At the HSE level, Cd(Ta) in Ba4Ta2O9 (space group P6_3/m) (1 out of 4) (remark: doubtful: it includes the strain energy of another functional's geometry) shows an energy of substitution of 13.72 eV.
According to HSE, neutral V(O) (site 3 of 3) in Ni2P2O7 (space group C2/m) (33-site supercell) (remark: not the ground state) has a calculated maximum gap around the Fermi energy of 3.617 eV, a calculated energy separation between the highest filled and lowest empty states of 3.617 eV, a net magnetic moment of the simulation cell (spin only) of 12 μ_B and a max. atomic spin moment ms of 1.794 μ_B.
At the PET-MAD-S 1.6 (machine-learned potential) level, a neutral Zr vacancy (15-fold site) in Zr3AuC (space group Cmcm) (30-atom cell, from the pure elements) shows a defect formation energy of 3.99 eV.
According to HSE, the (100) CsPb2Cl5 surface (space group Immm) (slab thickness = 10.8 Å) has a calculated Eg^dir of 4.358 eV.
At the r²SCAN level, Y(La) in RbK2LaBr6 (space group R3) (1 out of 4) shows an energy of substitution of 0.33 eV.
At the SOGGA11 level, neutral Se(i) in Ga2Se3 (space group C2/m) (30-atom simulation cell, Ga-rich chemical potentials) (remark: doubtful: it includes the strain energy of another functional's geometry) shows a defect formation energy of 2.53 eV.
At the r²SCAN level, Sn(As) in Rb2AsP2 (space group Fmmm) (1 out of 6) (remark: doubtful: the moment doesn't fit the electron count, so bands are partly filled on this k-mesh) shows a net magnetic moment of the simulation cell (spin only) of 0.704 μ_B and a max. atomic spin moment ms of 0.098 μ_B.
At the r²SCAN level, Ag3Au3In2 (space group C2) shows a mean Ag–neighbor distance (12 nearest neighbors) of 2.963 Å and a mean Au–neighbor distance (12 nearest neighbors) of 2.963 Å.